First-principles data

[r2SCAN+rVV10] YGaS2 (R-3m): ΔE_f = -1.5 eV/atom
[r2SCAN+rVV10] Ba₇Sb₂Te₄ (P1): ΔE_f = -1.7 eV/atom
[hybrid DFT (HSE06)] Mg2CoAl3O8 (R-3m): theoretical band-gap energy = 4.7 eV
[r2SCAN+rVV10] PaRbO₃(100) surface (Pm-3m) (remark: may be polar): surface formation energy = 1.5 J m⁻²